DFT results

| crystal | space group | system | theory | remark | result | measured |
|---|---|---|---|---|---|---|
| orthorhombic CdSiP₂ | #33 | - | HSE06 hybrid DFT | - | theoretical smallest valence-to-conduction band separation at the same k-point 2.42 eV; theoretical Eg (with SOC) 2.31 eV | CdSiP2 (I-42d): smallest direct gap 2.71 eV (300 K, reflectance spectra); CdSiP2 (chalcopyrite, I-42d): band gap 2.2 eV (298 K) |
| Zr3Fe4Ge2Si2 | Immm | - | r2SCAN meta-GGA | - | mean atomic volume 15.2 Å^3/atom | - |
| triclinic GdCd₅AlSn₅Sb₃As₉ | #1 | - | HSEsol | the magnetic order is undecided | largest site-resolved magnetic moment 7.03 μB; volume magnetization μ0M 0.12 T; energy by which FM order is favored over the best competing order -1 meV per magnetic atom | - |
| triclinic Tm₂ZrNi₂ | #2 | - | BEEF-vdW | - | E_form -0.37 eV atom⁻¹ | - |
| monoclinic Be₃SeS₂ | #9 | - | HSE06 hybrid DFT | - | E_form -1.10 eV atom⁻¹ | - |
| orthorhombic LiSrOF | #62 | (101) face | r2SCAN meta-GGA | - | valence band maximum below the vacuum level 4.42 eV | - |
| tetragonal YAu₂ | #139 | - | r²SCAN with the RPA's correction | - | average vacancy-set energy with RPA correction 1.63 eV | - |
| tetragonal TmHfN₂ | #141 | (100) face | r2SCAN meta-GGA | - | γ_surf 1.48 J m⁻² | - |